bare θ-TaN(0001), ending in Ta, surface Ta atom (bonded to H and 3 N, and to S of the adsorbate; level with the adsorbate-free surface's top heavy atom) beside reacted EtSH (split into C2H5 (on Ta), S (on Ta) and H (on Ta)), coverage 1.12 per nm² / r²SCAN ΔSCF on r²SCAN+rVV10 geometries (remark: its lab check passed, but had no case like this; the surface is metastable, as it has a lower form; other products may be lower) / Ta 4f7/2 BE shift from the substrate signal -0.64 eV / Ta 4f7/2 BE shift from the substrate line (initial-state part only) -0.25 eV / final-state component of the Ta 4f7/2 CLS (referenced to the substrate line) -0.39 eV